DFT results

- Cl on the Ni site at the Σ3 (111)[1-10] symmetric tilt grain boundary of CsCl-type NiAl, 1.76 solute atoms per nm²: PBEsol (remark: not checked against measurements) segregation energy from the same sort of site in bulk NiAl (negative if bound) at the most stable site -1.38 eV